{"compound": "alpha-quartz SiO2", "system": "H-vacancy pair (H_i–V_O), in the q = -1 charge state", "method": "DFT (r2SCAN)", "Bader charge of O (mean over 2 atoms 3.1 Å from the defect's centre) [e]": -1.62, "Bader charge of Si (one atom 3.1 Å from the defect's centre) [e]": 3.22, "Bader charge of Si (one atom 3.2 Å from the defect's centre) [e]": 3.23, "Bader charge of O (one atom 3.2 Å from the defect's centre) [e]": -1.62, "Bader charge of O (one atom 3.3 Å from the defect's centre) [e]": -1.62, "Bader charge of O (one atom 3.5 Å from the defect's centre) [e]": -1.62}